First-principles data

[r2SCAN+rVV10] defect-free freestanding 1H-WSe2 monolayer with one P atom on it, TS geometry for crossing the membrane (remark: bonds of the sheet break open): highest harmonic normal-mode frequency of the guest with all host atoms fixed = 558 cm⁻¹, frozen-sheet ν̃_harm of the 2nd highest guest mode = 441 cm⁻¹, wavenumber of the guest's 3rd highest vibration in the harmonic approximation (sheet immobilized) = 218 cm⁻¹
[r2SCAN+rVV10] one Cl atom on a free-standing hexagonal BN monolayer with one N atom and its three nearest neighbours removed and each of the 6 pore-edge atoms saturated by one H, at its landing site: highest harmonic normal-mode frequency of the guest with all host atoms fixed = 131 cm⁻¹, frozen-sheet ν̃_harm of the 2nd highest guest mode = 105 cm⁻¹
[r2SCAN+rVV10] single Se atom on free-standing 1L h-BN with a 5-7-7-5 Stone–Wales defect, binding site reached from the upper side, the two sides of the relaxed defect differing (remark: the atom heals the defect): highest harmonic normal-mode frequency of the guest with all host atoms fixed = 266 cm⁻¹, frozen-sheet ν̃_harm of the 2nd highest guest mode = 191 cm⁻¹, wavenumber of the guest's 3rd highest vibration in the harmonic approximation (sheet immobilized) = 114 cm⁻¹
[r2SCAN+rVV10] defect-free freestanding 1H-MoS2 monolayer with one Se atom on it, TS geometry for crossing the membrane (remark: bonds of the sheet break open; the guest pulls one of the sheet's atoms from its place): highest harmonic normal-mode frequency of the guest with all host atoms fixed = 342 cm⁻¹, frozen-sheet ν̃_harm of the 2nd highest guest mode = 316 cm⁻¹
[r2SCAN+rVV10] one B atom on free-standing monolayer 1H-WS2 with one S vacancy in the upper face, at the transition state for passing through (remark: bonds of the sheet break open): highest harmonic normal-mode frequency of the guest with all host atoms fixed = 946 cm⁻¹, frozen-sheet ν̃_harm of the 2nd highest guest mode = 553 cm⁻¹, wavenumber of the guest's 3rd highest vibration in the harmonic approximation (sheet immobilized) = 411 cm⁻¹
[r2SCAN+rVV10] one Si atom on free-standing monolayer h-BN with a 21.8° tilt grain boundary of pentagons and heptagons containing B–B bonds, at the saddle point for crossing the sheet, with one of the relaxed defect's two inequivalent sides defined as upper (remark: bonds of the sheet break open): highest harmonic normal-mode frequency of the guest with all host atoms fixed = 635 cm⁻¹, frozen-sheet ν̃_harm of the 2nd highest guest mode = 543 cm⁻¹, wavenumber of the guest's 3rd highest vibration in the harmonic approximation (sheet immobilized) = 141 cm⁻¹
[r2SCAN+rVV10] lone HF molecule on free-standing 2D h-BN with a tetravacancy of one N and its three neighbours, the pore rim of 6 atoms each carrying one H, TS geometry for crossing the membrane: highest harmonic normal-mode frequency of the guest with all host atoms fixed = 2553 cm⁻¹, frozen-sheet ν̃_harm of the 2nd highest guest mode = 1147 cm⁻¹, wavenumber of the guest's 3rd highest vibration in the harmonic approximation (sheet immobilized) = 996 cm⁻¹, 4th highest harmonic vibrational frequency of the guest with the sheet fixed = 318 cm⁻¹, 5th highest harmonic vibrational frequency of the guest with the sheet fixed = 216 cm⁻¹
[r2SCAN+rVV10] one F atom on suspended graphene with a hexagonal hexavacancy whose 6 edge carbons are substituted with O, TS geometry for crossing the membrane (remark: an electronic state is unsure): highest harmonic normal-mode frequency of the guest with all host atoms fixed = 179 cm⁻¹, frozen-sheet ν̃_harm of the 2nd highest guest mode = 153 cm⁻¹